crystal & symmetry & experiment & method & result \\
\hline
Zn$_4$SSe$_2$Te & R3m, No. 160 & - & r2SCAN+SOC & formation energy -0.77 eV/atom \\
Ba3SrHf2S8 & C2 & - & PET-OMat-S (machine-learned potential) & volume 31.1 Å³/atom \\
barium metatantalate & C2/m, No. 12 & BaTa2O6 (orthorhombic): band gap = 4.1 eV & HSE06 & computed band gap 5.60 eV \\
Mg$_2$Lu$_2$Zr & I4/mmm, No. 139 & - & PBEsol & elastic constant C33 74.00 GPa; elastic constant C44 53.19 GPa; Poisson's ratio (Hill average) 0.232; longitudinal speed of sound in a polycrystal 3.807 km/s; transverse speed of sound in a polycrystal 2.249 km/s; elastic Debye temperature 255.7 K \\